DFT results

| compound | space group | system | functional | remark | result |
|---|---|---|---|---|---|
| MoP | P$\bar{6}$m2 | free-standing (0001) nanofilm (thickness 0.8 nm), 5 atomic planes, both outermost planes P, [1$\bar{1}$00] transport at 300 K | PBEsol on rescaled r2SCAN geometries | not checked against measurements | ballistic conductance per unit width 8.51 G₀/nm; conductance per unit cross-section in the ballistic limit 0.835 ×10¹⁵ S/m²; ratio of ballistic conductance per cross-sectional area to that of the bulk 1.35; σ/σ$_{bulk}$ (same constant τ) 0.576 |
| bare (110) face of molybdenum | - | reaction Ru(EtCp)2 → C14H17Ru* + H* (by C-H scission; Ru(EtCp)2 = bis(ethylcyclopentadienyl)ruthenium) at a full inhibitor layer of pyridine (bound by pyridine → C5H4N* + ½ H2; 4.6 per nm²), less one molecule per cell,, 1.54 nm² slab cell, gas phase at 10 Pa | transition-state theory on optB88-vdW//r2SCAN+rVV10 | not checked against measurements; assumes that the H is carried off; the inhibitors move aside, over an unknown barrier; with estimated vibrations | log₁₀ of the net reaction rate per surface site (s⁻¹) at 150 °C, side reactions ignored 0.8; log₁₀ of the net reaction rate per surface site (s⁻¹) at 250 °C, side reactions ignored 0.3; log₁₀ of the net reaction rate per surface site (s⁻¹) at 350 °C, side reactions ignored 0.1 |
| amorphous InGaZnO4 | - | O atom (bonded to 1 In, 1 Ga and 1 Zn; 3.69 Å from the defect) at interstitial H (charge -1; as a hydroxyl; nearest metals Zn at 2.4 Å, Ga at 2.4 Å, Zn at 2.5 Å, In at 2.7 Å and In at 2.8 Å) | LAK on r2SCAN geometries | such values missed their lab check; a learned potential made the glass; metals trap two of the electrons, and in HSE06 such forms are almost never as stable as charge +1 | C_Q (e²qQ/h) of ¹⁷O 4.67 MHz |
| (2×2)-O/Ru(0001) (0.25 ML, hcp hollow) | - | C atom (bonded to 3 H and Si; one of 3 alike) of intact adsorbed SiMe3F, coverage = 0.99/nm2 | r2SCAN on r2SCAN+rVV10 geometries | - | ground-state Bader charge of C -0.77 e; spread of the C 1s initial-state shifts across like atoms (highest minus lowest) 0.07 eV |
| amorphous TiO$_2$ surface with an OH density of 4.1 nm⁻² | - | tricarbonyl(2,3-dimethylbutadiene)ruthenium adsorbed, A = 1.46 nm² per cell | transition-state theory on r2SCAN+rVV10 | not checked against measurements; one patch of a glass that a learned potential made | Arrhenius parameter E$_a$ of molecular desorption at 250 °C 0.90 eV; log10 of the attempt frequency for molecular desorption in s⁻¹ at 250 °C 18.2; log10(k$_{des}$/s⁻¹) for molecular desorption at 150 °C 7.5; log10(k$_{des}$/s⁻¹) for molecular desorption at 250 °C 9.6; log10(k$_{des}$/s⁻¹) for molecular desorption at 350 °C 10.9; log10(k$_{des}$/s⁻¹) for molecular desorption at 450 °C 11.9 |
| TaSi$_2$ | P6$_2$22 | substitutional W on the Ta site at a stacking fault on the (0001) plane, displacement vector 1/6[2$\bar{1}$$\bar{1}$0] | DFT (r2SCAN) | not checked against measurements | E$_{seg}$ at the site nearest the fault plane, negative for binding -0.002 eV; minimum segregation energy among sites near the fault, negative if attractive -0.076 eV; change in fault energy per 1% of sites, estimated for a dilute random solid solution -1.8 mJ/m² |
| α-cristobalite SiO2(101) with 4.9 single silanols per nm² | - | reaction O-Ru(EtCp)* + N2H4 → O-Ru(NHNH2)* + EtCpH (co-reactant's ligand exchange; following O-H* + Ru(EtCp)(dmpd) → O-Ru(EtCp)* + Hdmpd; the grafted Ru is bonded to one O and one OH of the surface; dmpd = 2,4-dimethylpentadienyl), 1.63 nm² cell | r2SCAN+rVV10 | this method missed its lab check on barriers; a spin crossing wasn't calculated; the reference surface relaxed to a lower form | ΔE‡ (from the adsorbed state) 1.68 eV; apparent activation energy (TS relative to the separated reactants) 0.18 eV; reverse barrier from an intermediate 1.03 eV; overall reaction barrier, maximum energy rise from any state to a subsequent state, including product desorption 3.76 eV |
| a-InGaZnO (In:Ga:Zn = 1:1:2) | - | Zn atom (neighbours O at 1.85, 1.92 and 2.02 Å; H at 1.65 Å; nearest metal Zn at 2.85 Å; 1.65 Å from the defect) at interstitial H (charge 0; as H on metal; nearest metals Zn at 1.6 Å, Zn at 2.1 Å, Zn at 2.8 Å, Zn at 3.2 Å and In at 3.3 Å) | DFT (r2SCAN) | a learned potential made the glass; the structure isn't a minimum in HSE06; the isotropic part lacks core polarization; this form is never the stable one in HSE06 | a$_{iso}$(⁶⁷Zn) -1.5 MHz; ⁶⁷Zn hyperfine principal value (smallest in magnitude) -1.0 MHz; intermediate-magnitude principal component of the zinc-67 hyperfine interaction 23.0 MHz; ⁶⁷Zn hyperfine coupling A$_{zz}$ (largest-magnitude principal value) -26.4 MHz |
| bare wz-ZnO(10$\bar{1}$0) | - | reaction ZnCl2(THF)* + THF(g) → ZnCl2(THF)2* at a top Zn atom (originally bonded to 3 O), surface area of 1.34 nm² per cell | r2SCAN+rVV10 | not checked against measurements; a state may be metastable | energy change on ligand uptake -0.75 eV |
| wurtzite CoO(0001) with 5.7 bridging OH per nm² (a model of cobalt's native oxide) | - | reaction Ru(EtCp)2 → C14H17Ru* + H* (by C-H scission, and then H2O leaves to the gas, taking the surface's OH with it; Ru(EtCp)2 = bis(ethylcyclopentadienyl)ruthenium), 1.40 nm² cell, gas at 10 Pa | transition-state theory on r2SCAN+rVV10 | not checked against measurements; other bonds change too | Arrhenius-form activation energy for release of the gaseous product from the surface at 250 °C 1.29 eV; log10 of the frequency factor for desorption of the gaseous product in s⁻¹ at 250 °C 17.4; log10(k$_{des}$/s⁻¹) of the gaseous product at 250 °C 5.0 |
| Cl substituting for Co at the Σ3 (112)[1-10] symmetric tilt grain boundary in fluorite CoSi2 | - | 2.89 solutes per nm² of boundary | DFT (r2SCAN) | the solute changed the boundary's structure | minimum Cl-Si distance 2.43 Å; minimum Cl-Co distance 2.92 Å; q$_{Bader}$(Cl solute) -0.84 e; grain boundary expansion relative to the clean boundary, measured along the boundary normal 0.33 Å |
| CoSi(100) surface reaction SiHN(C(CH$_3$)(NCH(CH$_3$)$_2$))(CH(CH$_3$)$_2$) → SiN(C(CH$_3$)(NCH(CH$_3$)$_2$))(CH(CH$_3$)$_2$) + H (Co/Si termination, all species adsorbed) | - | - | optB88-vdW//rev-vdW-DF2 | the same calculation in rev-vdW-DF2 missed its lab check | reaction barrier measured from the adsorbed reactant 0.42 eV |
| clean, unfunctionalized surface of amorphous HfO$_2$ | - | reaction aniline → NHPh* + H* (by N-H scission), A = 1.19 nm² per cell | optB88-vdW//r2SCAN+rVV10 | not checked against measurements; one patch of a glass that a learned potential made | E(adsorbed products) − E(separated reactants), with the surface annealed -1.86 eV |
| the aqueous oxidation of the Si-Sn bond of SiH3-SnH3 (a cluster model of SiGeSn) by HO2⁻ | - | 3 further explicit waters, etchant at 1 mol/L, multistep oxidation | LC-ωPBE-D3(BJ)/SMD//B3LYP-D4 | this method missed its lab check | Gibbs free energy of the reactant complex relative to the separated reactants at 25 °C 15.3 kJ/mol; ΔG$_{TS1}$ relative to the sum of the isolated reactants (Si–O bond making, T = 25 °C) 35.1 kJ/mol; G(adduct intermediate) − G(separated reactants) at 25 °C 27.3 kJ/mol; ΔG(isolated reactants → TS2) at 25 °C (Sn-O formation, Si-Sn and O-O cleavage and H transfer in TS2) 66.4 kJ/mol; Gibbs energy ΔG of the post-reactive complex relative to the reactants at infinite separation (25 °C) -403.8 kJ/mol |
| rs-AlN with 25 cation% Lu | - | no applied stress, one SQS realization with cell contents Al$_{36}$Lu$_{12}$N$_{48}$ | r2SCAN+rVV10 | - | average Bader charge per Al atom 2.52 e; average Bader charge per Lu atom 1.94 e; average Bader charge per N atom -2.37 e |
| bare (111) face of copper | - | reaction [CH3O3S]* + HfCp(NMe2)3 → NMe2* + [CH3O3S]Hf(C5H5)(NMe2)2* (HfCp(NMe2)3 = (cyclopentadienyl)tris(dimethylamido)hafnium) at a full inhibitor layer of methanesulfonic acid (bound by MeSO3H → CH3SO3* + ½ H2; 5.4 per nm²), less one molecule per cell,, 1.48 nm² slab cell, gas phase at 10 Pa | transition-state theory on rev-vdW-DF2//r2SCAN+rVV10 | not checked against measurements; an unconfirmed saddle; the reference layer relaxed to a lower form; with estimated vibrations | log10 of the rate constant from the adsorbed state in s⁻¹ at 250 °C -3.2 |